wurtzite AlN in P63mc, Sr on Al's site, charge -1, no free-carrier scattering, 1e20 defects/cm³, averaged over directions by HSE06 (partly with r2SCAN force constants) + T-matrix and Boltzmann transport (remark: the same calculation in r2SCAN missed its lab check on dopants that give free carriers; the defect's scattering is probably a little low) -> reduction of the lattice thermal conductivity at 300 K 66 %, added thermal resistivity at 300 K 5.8 m K/kW
dissociation of adsorbed C2H2 into CHC* and H* on Si-terminated TaSi2(10-12) by optB88-vdW//rev-vdW-DF2 (remark: the same calculation in rev-vdW-DF2 missed its lab check) -> activation barrier from the adsorbed reactant 0.99 eV, energy of the transition state relative to the gas-phase reactant -1.58 eV
the reaction Rh(CH2CHCH2)3* → Rh(CH2CHCH2)2* + CH2CHCH2* on Rh(111) precovered with 12.7 H per nm², 1.57 nm² cell by r2SCAN+rVV10//rev-vdW-DF2 (remark: the same calculation in rev-vdW-DF2 missed its lab check on clean surfaces' barriers; any barrier to entering the layer is left out; DFT didn't follow the whole path; the slab's lower magnetic state isn't used) -> energy of the transition state relative to the gas-phase reactant -1.23 eV
(CH3)3CNH2* → CH3C(CH2)(CH3)NH2* + H* on Mo(110) precovered with 3.6 PF3/nm², 1.12 nm² cell by harmonic transition-state theory on optB88-vdW//rev-vdW-DF2 (remark: the same calculation in rev-vdW-DF2 missed its lab check on clean surfaces' barriers; any barrier to entering the layer is left out; may be too fast, as any rise to the separated fragments isn't counted) -> log10 of the reaction probability per collision from the gas (300 °C, if the layer doesn't block it) 0.0
reaction Al(Me-amd)* → Al* + Me-amd* on Al/Co-terminated CoAl(110), Me-amd: N,N'-dimethylacetamidinate by r2SCAN+rVV10//rev-vdW-DF2 (remark: the same calculation in rev-vdW-DF2 missed its lab check; a much lower path may exist; DFT didn't follow the whole path; the slab's lower magnetic state isn't used) -> activation barrier from the adsorbed reactant 1.53 eV
gaseous [Cu(NH2)]2 by ωB97M-V//PBE0-D3(BJ) -> ground-state spin multiplicity 1
otherwise H-covered Si(001)-2×1, reaction SiH2Cl2(g) → SiH2Cl* + Cl* (dissociative adsorption; SiH2Cl goes to the As atom and Cl to the Si atom) at the two atoms of one dimer (bare Si and bare As), 2.36 nm² cell by transition-state theory on HSE06-D3(BJ)//r2SCAN+rVV10 (remark: r2SCAN+rVV10 missed its lab check on barriers; a barrierless path may exist; a lower path may exist) -> log10 of the rate of crossing the barrier in s⁻¹ (from the gas at 1 Torr, per free site, 400 °C) -0.3, log10 of the rate of crossing the barrier in s⁻¹ (from the gas at 1 Torr, per free site, 600 °C) 0.1, log10 of the rate of crossing the barrier in s⁻¹ (from the gas at 1 Torr, per free site, 800 °C) 0.4, log10 of the rate of crossing the barrier in s⁻¹ (from the gas at 1 Torr, per free site, 1000 °C) 0.7, log10 of the rate constant of crossing the barrier in s⁻¹ (from the adsorbed state, 400 °C) 7.5, log10 of the rate constant of crossing the barrier in s⁻¹ (from the adsorbed state, 600 °C) 8.5
adsorbate-free α-Al2O3(0001), ordered monolayer of the carboxylic acid C12H22O2 (R-COOH → RCOO* + H*, R = undec-10-enyl, H* on a surface anion), 3.41 molecules per nm², 2 per cell by rev-vdW-DF2 (remark: this kind of calculation missed its lab check) -> monolayer thickness (from the uncoated surface's top atom to the molecules', not counting H) 11.3 Å